Calculated properties

## PdNiLa2C (No. 123)
DFT (r2SCAN) results
ratio of absorption cross-section to particle volume for a small sphere suspended in water at wavelengths of 400 to 700 nm: 19 μm²/μm³
ratio of absorption cross-section to particle volume for a small sphere suspended in water at wavelengths of 700 to 1350 nm: 6.5 μm²/μm³